Calculated properties

| compound | symmetry | case | functional | remark | result | experiment |
|---|---|---|---|---|---|---|
| MoSTe | - | atomically thin sheet, -1% in-plane biaxial strain | PBE | - | calculated band-gap energy 1.15 eV | - |
| tetragonal BaSrTi$_2$O$_6$ | P4mm, No. 99 | +3% isotropic strain within the (001) plane | CHGNet 0.3.0 (machine-learned potential) | - | strain energy 17.08 meV/atom; direction-averaged in-plane stress σ$_{ip}$ (positive for tension) 6.902 GPa | - |
| monoclinic VSnS$_4$ | P2/m, No. 10 | - | LDA | not the ground state | near-Fermi-level density of states (DOS, window half-width ≈ 0.4 eV) 0.546 states/eV per atom; maximum local spin moment 0.568 Bohr magnetons | - |
| orthorhombic In$_3$Ga | Cmmm, No. 65 | pressure: 1 GPa | PET-OMat-S (machine-learned potential) | - | lowest zone-center optical phonon frequency (negative if imaginary) 31.68 1/cm | - |
| cubic YHg | Pm-3m, No. 221 | - | PBE | - | near-Fermi-level density of states (DOS, window half-width ≈ 0.2 eV) 1.058 states/eV per atom; mean magnitude of the group velocity on the Fermi surface 3.550 10⁵ m/s; G$_{Hill}$ 27.35 GPa; E$_{VRH}$ 72.03 GPa; c$_{11}$ 89.95 GPa; c$_{12}$ 53.30 GPa | - |
| chalcopyrite AgGaSe2 | I-42d | -0.8% uniaxial strain along [100] | PBE+D3(BJ) | - | calculated band-gap energy 0.29 eV | unstrained AgGaSe2 (chalcopyrite, I-42d): band gap 1.8 eV (298 K) |
| tetragonal GaGeSbSe$_4$ | I-4m2, No. 119 | - | revPBE | doubtful: it includes the strain energy of another functional's geometry | ΔH$_f$ -0.11 eV/atom | - |
| tetragonal Sr$_3$HfTiO$_7$ | I4mm, No. 107 | - | r2SCAN | - | a-axis length 4.018 angstrom; cell length c 20.58 angstrom; crystallographic density D$_x$ 6.010 g/cm^3; mean nearest-neighbour (NN) spacing 2.133 angstrom; smallest first-neighbour distance of strontium 2.442 angstrom; longest Sr bond length in the first coordination shell 2.899 angstrom | - |
| InGaSSe | R3m | +3% uniaxial strain along [11-20], other dimensions held | PBE+D3(BJ) | - | directional harmonic mean hole mass ⟨1/m$_h$*⟩⁻¹ 0.201 m_0; strain energy 5.345 meV/atom; longitudinal stress in uniaxial tension (+) or compression (−) 2.300 GPa | - |
| monoclinic Zr$_2$SeTe$_3$ | Pm, No. 6 | - | PBE+D3(BJ) | - | near-Fermi-level density of states (DOS, window half-width ≈ 0.4 eV) 0.308 states/eV per atom | - |
| wurtzite-derived orthorhombic ZnSnN$_2$ | Pna2$_1$, No. 33 | - | PET-OMAD-S (machine-learned potential) | - | mean atomic volume 13.4 Å^3/atom | - |
| V2CO | R-3m | +1% biaxial strain in the (0001) plane | PBEsol | - | ε$_⊥$ (normal to the (0001) plane) -0.780 % | - |